First-principles data

* amorphous-phase InGaZnO<sub>4</sub>, O atom (bonded to 1 In, 1 Ga and 1 Zn; 2.83 Å from the defect) at an O vacancy holding one H (charge +1; as H on metal; the missing O was bonded to 2 In, 1 Ga and 1 Zn; nearest metals Ga at 1.7 Å, In at 2.4 Å, Zn at 2.6 Å, In at 2.8 Å and Zn at 3.2 Å): DFT-r2SCAN (remark: such values missed their lab check; a learned potential made the glass) quadrupole coupling C_Q of ¹⁷O 5.08 MHz, field-gradient asymmetry η 0.20